Simulation summary

According to r²SCAN, silver diffusion via vacancies in ruthenium monosilicide (#221) (on the Ru sublattice, in a pair with one Ru vacancy) has a net atomic charge of Ag from Bader analysis, lowest-energy state of -0.31 e, an Ag magnetic moment in the lowest-energy configuration of 0 Bohr magnetons, a ground-state relaxation volume of 2.2 Å3, a shortest Ag-Si distance in the lowest-energy state of 2.62 Å and a shortest Ag-Ru distance in the lowest-energy state of 2.88 Å.
According to r²SCAN, Ag on Pt's site in PtAl2 (Fm-3m) has a Bader charge on Ag of -2.60 e, a μ(Ag) of 0 Bohr magnetons, a V_rel of 4.2 Å3 and a shortest Ag-Al interatomic distance of 2.64 Å.